At the r²SCAN level, the (11-20) face of rhombohedral Ag1 Al1 Au4 Mg2 in R-3m (11.4 Å film) shows a surface formation energy of 0.92 J m-2. According to GGA-PBEsol, RbK2P in Fm-3m has a V/N of 31.2 Å3/atom.